Computed values

Within r²SCAN+rVV10, BiPtTiO6 in C2, monoclinic is found to have a volume of 11.6 Å3/atom. CaSiO2 in P21/m was studied in r2SCAN, where its magnetization M equals 0.00 μB/atom. CrNiSi2 in C2/m, monoclinic was studied in r2SCAN, where its largest local moment equals 1.31 μ_B, its magnetization equals 0.00 T, its magnitude of the spin polarisation P at the Fermi energy equals 0.00 % and its energy by which FM order is favored over the best competing order equals -24 meV per magnetic atom. FeSc3O6 in Ibca, orthorhombic was studied in r²SCAN+U, where its mass density equals 4.12 g/cm^3 and its signed distance to the hull of all other phases (positive above) equals 31 meV per atom.